Calculated properties

DD-r2SCAN run on baddeleyite-type hafnium oxide, point defect Ti_i, total magnetic moment 1 μB for q = -1 and 0 μB for q = -2 finished: transition level above valence band (-1/-2) = 6.11 eV, transition level below conduction band (-1/-2) = 0.47 eV